First-principles data

Compound  Space group  Case  Theory  Remark  Result
EuCu₂Sn₂  C2/m, #12  -  DFT-HSE06  without LO-TO splitting  highest optical phonon frequency at Γ 201 1/cm
KLiSe₆At₂  R3, #146  -  DFT-r2SCAN  without LO-TO splitting  highest optical phonon frequency at Γ 351 1/cm
Y₂RhGa₃  Cm, #8  -  DFT-r2SCAN  -  formation energy per atom -0.84 eV atom⁻¹
TiCoSi  P4/nmm, #129  -  BEEF-vdW  -  cell volume per atom 13.3 A^3/atom
SrZnCu₂As₂  P3̄m1, #164  -  r2SCAN+SOC  -  cell volume per atom 18.3 A^3/atom
Rb₂Mg₂H₄ClF  I4/mmm, #139  -  vdW-DF2  -  directional harmonic mean hole mass ⟨1/mh*⟩⁻¹ 0.802 mₑ; G_VRH 23.22 GPa; E_VRH 58.03 GPa; Γ-point frequency of the computational cell's topmost phonon branch 1005 1/cm; Poisson's ratio (Hill) 0.250; polycrystalline longitudinal sound velocity 5.032 km/s
HfZr2NbN4  P3m1  -  PET-OMat-S (machine-learned potential)  -  cell volume per atom 11.7 A^3/atom
SrHgSn  P6₃mc, #186  -  DFT (LDA)  -  computed energy band gap 0.00 eV
MgB  R-3m  -  vdW-DF-cx  -  density of states within about 0.2 eV of the Fermi energy 0.227 states/eV per atom; average Fermi velocity 7.050 10⁵ m/s
HgCd₃S₂Te₂  P3m1, #156  -  DFT-PBEsol  -  cell volume per atom 29.4 A^3/atom
CrMoIr8  P4/m  -  BEEF-vdW  -  formation energy per atom -0.14 eV atom⁻¹
Ba₂Au₃Ga  Pmm2, #25  -  DFT-PBEsol  -  computed energy band gap 0.00 eV
In3Al2P3As2  R3m  at 1.5 GPa  HISS  -  computed smallest valence-to-conduction band gap at the same k-point 2.048 eV
NbMoAl₁₀  P312, #149  -  DFT-PBEsol  -  c33 259.7 GPa; c44 96.01 GPa; Poisson's ratio (Hill) 0.208; polycrystalline longitudinal sound velocity 7.604 km/s; polycrystalline transverse sound velocity 4.619 km/s; Debye temperature derived from elastic moduli 608.5 K
VW₇  P4/mmm, #123  -  PET-OMAD-S (machine-learned potential)  -  c44 115.5 GPa; Poisson's ratio (Hill) 0.322; polycrystalline longitudinal sound velocity 4.890 km/s; polycrystalline transverse sound velocity 2.503 km/s; Debye temperature derived from elastic moduli 335.7 K
BeCdGe₂As₄  I4̄, #82  -  DFT-r2SCAN  -  directional harmonic mean hole mass ⟨1/mh*⟩⁻¹ 0.130 mₑ; G_VRH 41.68 GPa; E_VRH 104.0 GPa; c11 107.5 GPa; c12 48.61 GPa
Zr₂RuSi₂  Immm, #71  uniaxial strain ε = +0.5% along [001]  PBEsol+DMFT  -  largest local d moment surviving at long times in the paramagnet 0.101 Bohr magnetons; max. d-shell μ_inst 1.473 Bohr magnetons; quasiparticle mass enhancement 1.046
Ge13C  I-4m2  +1% biaxial strain in the (001) plane  DFT-HSE06  -  cell volume per atom 21.4 A^3/atom
MnCo  Pmma  -  DFT-PBEsol  -  cell volume per atom 10.0 A^3/atom
NbMoTe₄  P6̄m2, #187  -  DFT-r2SCAN  doubtful: it includes the strain energy of another functional's geometry  formation energy per atom -0.41 eV atom⁻¹
HfPdCuIn  F4̄3m, #216  (110)-plane biaxial strain: +3%  HSE03  without LO-TO splitting  highest optical phonon frequency at Γ 163 1/cm
CdPbGe₂P₄  I4̄, #82  -  DFT-PBEsol  -  cell volume per atom 23.1 A^3/atom
In₂GaAl₃N₆  P31m, #157  -  DSH  -  computed energy band gap 3.21 eV
Gd₂In₂Se₅S  Cm, #8  -  rVV10  -  cell volume per atom 29.3 A^3/atom